HISS+SOC gives monoclinic CaLaZnSbO6 in Cm a theoretical band gap of 5.57 eV.
hybrid DFT (HSE06) predicts that cubic Rb2LiMoF6 in Fm-3m (on the lattice of K2LiMoF6) has a theoretical band gap of 4.37 eV.
hybrid DFT (HSE06) predicts that tetragonal InZnGaAl2 in I4mm has a theoretical band gap of 0.00 eV.
DFT (r2SCAN) gives cubic Be3RuTi4 in Im-3m a theoretical band gap of 0.00 eV.
hybrid DFT (HSE06) predicts that tetragonal VZn2Ga in P4/mmm has a theoretical band gap of 0.00 eV.
DD-RSH-CAM predicts that orthorhombic BiSbS2F2 in Pmn21 has a theoretical band gap of 2.56 eV.
GW (G0W0 from r2SCAN) predicts that tetragonal YOBr in P4/nmm has a theoretical band gap of 6.69 eV.
hybrid DFT (HSE06) predicts that tetragonal RbAgCl2 in P4/nmm has a theoretical band gap of 3.42 eV.
rSCAN gives tetragonal Ti4C3N in P4/mmm a theoretical band gap of 0.00 eV.
MS0 gives Sn2O3 in P21/c (-2.25% biaxial strain in the (001) plane) a theoretical band gap of 1.51 eV.
HISS gives tetragonal VGeO4 in I-4 (-3% uniaxial strain along [001]) a theoretical band gap of 3.97 eV.
r2SCAN0+SOC predicts that orthorhombic BiSbOSe2 in Cmc21 has a theoretical band gap of 1.50 eV.
r2SCAN+rVV10 gives monoclinic Pb5SnS2Te4 in Pm (-3.6% biaxial strain in the (100) plane, other dimensions held) a theoretical band gap of 0.33 eV.
EV93 predicts that rhombohedral Ba3Ta2O8 in R-3m has a theoretical band gap of 5.29 eV.
HISS+SOC predicts that Hg4S3Te in R3m has a theoretical band gap of 0.00 eV.
HSE06+D3(BJ) gives trigonal TePBr in P3m1 a theoretical band gap of 1.19 eV.
HISS predicts that triclinic GaPSSe3 in P1 (+1.5% biaxial strain in the (001) plane, other dimensions held) has a theoretical band gap of 3.09 eV.
PBEsol+SOC gives cubic YRhCuZn in F-43m (on the lattice of YRhPdZn) a theoretical band gap of 0.00 eV.
hybrid DFT (HSE06) predicts that monoclinic LaAuS2 in P21/m (+2.4% uniaxial strain along [100]) has a theoretical band gap of 2.32 eV.
hybrid DFT (HSE06) predicts that monoclinic YLu3C2F4 in Cm has a theoretical band gap of 1.86 eV.
PBEsol+DMFT predicts that SrFe2SiP in I4mm has a theoretical band gap of 0.00 eV.
hybrid DFT (HSE06) predicts that hexagonal MgZr3 in P-6m2 has a theoretical band gap of 0.00 eV.
hybrid DFT (HSE06) gives triclinic Rb2InBiIBr5 in P1 (on the lattice of K2InBiIBr5) a theoretical band gap of 1.30 eV.
hybrid DFT (HSE06) predicts that D022 TaPd3 in I4/mmm (+1.2% uniaxial strain along [100]) has a theoretical band gap of 0.00 eV.